Calculated properties

Q: What does rVV10 give for ordered SnW₀.₅Mo₀.₅S₄ [Pmm2] (-4.5% isotropic strain within the (100) plane)?
A: The density of electronic states g(E) within roughly 0.4 eV on either side of the Fermi level is 0.342 states/eV per atom, the E(ε) − E(0) is 26.52 meV atom⁻¹ and the average in-plane stress (tensile positive) is -4.942 GPa.

Task: estimate the DFT (LDA) result for TaVSi₄ (tantalum vanadium silicide) [C222].
Answer: density of electronic states g(E) within roughly 0.4 eV on either side of the Fermi level 0.381 states/eV per atom and energy difference ΔE with respect to the P2 ordered configuration -2.209 meV atom⁻¹

Task: estimate the LAK result for MoNb₅C₃N₃ [P3m1].
Answer: density of electronic states g(E) within roughly 0.4 eV on either side of the Fermi level 0.407 states/eV per atom

Task: estimate the rSCAN result for Mo2Si5C7 [R3m] (at 2 GPa).
Answer: density of electronic states g(E) within roughly 0.4 eV on either side of the Fermi level 0.253 states/eV per atom